Formula & Space group & Case & Method & Result \\
\hline
L10 FeNi & - & double counting: fixed, kelvin: 600 & r2SCAN+DMFT at 600 K with a fixed double counting, paramagnetic & paramagnetic DMFT band gap 0.0 eV \\
monoclinic Ag3ZrTe4 & No. 6 & - & r²SCAN & atomic volume 28.8 Å³ per atom \\
MgZn2Te3 & Cc & - & r²SCAN & net magnetic moment μ 0.00 μB per atom \\
AuSiP & R3m & - & r²SCAN & shear elastic modulus 43 GPa; Young's modulus 110 GPa \\
tetragonal V3Te2 & No. 139 & - & r2SCAN+rVV10 & mass density 6.83 g cm⁻³; energy above the convex hull of competing phases 247 meV atom⁻¹; cohesive energy per atom 4.22 eV atom⁻¹; DOS at the Fermi level 0.42 per eV per atom \\
Ti10OsSb5 & I422 & (411) surface & r²SCAN & surface energy 1.56 J m-2 \\
Mg2NbN3 & C2/c & - & r²SCAN & formation energy -1.22 eV atom⁻¹ \\
trigonal LuSnSbO6 & No. 149 & - & r²SCAN & theoretical bandgap energy 3.60 eV \\
trigonal Co2Ga3 (01-12) surface & No. 164 & - & r²SCAN & WF 4.67 eV \\
Li4ScF7 & F-43m & - & r²SCAN & mass density 2.31 g cm⁻³; energy above the convex hull of competing phases 21 meV atom⁻¹; cohesive energy per atom 4.89 eV atom⁻¹ \\
tetragonal Ba2IrN2 (211) surface & No. 139 & - & r²SCAN & surface energy 0.58 J m-2 \\
rhombohedral Sr3RuO6 & No. 148 & - & r²SCAN & compression modulus 99 GPa \\
monoclinic NaNbS6 & No. 9 & - & a photovoltaic cell's simulation (drift-diffusion, with HSE06's gap and AMSET on r2SCAN's bands) & PCE under a 520 nm laser 0.00 % \\
Nb3Ir & Pm-3n & (321) surface & r²SCAN & surface energy 2.87 J m-2 \\
Au2ZrAl & Fm-3m & - & r²SCAN & net magnetic moment μ 0.00 μB per atom \\
cubic protactinium mononitride & No. 225 & - & GGA-PBEsol & formation energy -1.75 eV atom⁻¹ \\